Crystal	Symmetry	Case	Functional	Shear modulus (Hill average) [GPa]	Young's modulus (Hill average) [GPa]	Elastic constant C11 [GPa]	Elastic constant C12 [GPa]	Elastic constant C13 [GPa]	Elastic constant C33 [GPa]
trigonal Cu-Sn-Bi compound Cu2SnBi	No. 164	P-3m1 ordered phase, 25% dissimilar pairs	PET-OMat-S (machine-learned potential)	22.88	61.65	95.58	60.40	50.22	94.06